- rock-salt RbCl in Fm-3m, (001) surface, 6.5 Å film: PET-OMAD-S (machine-learned potential) γ_surf 0.1 J/m2
- rutile (titania), (001) slab, t_film = 4.4 Å: PBEsol γ_surf 2.1 J/m2; vs experiment: TiO2 (rutile, P42/mnm): mean surface energy 2.2 J/m² (anhydrous surface)
- MgGePAs in R3m, (11-20) surface, 8.0 Å film: PET-OMat-S (machine-learned potential) γ_surf 0.3 J/m2
- rock-salt lead(II) selenide in Fm-3m, cubic, (001) slab, t_film = 15.4 Å: r²SCAN γ_surf 0.2 J/m2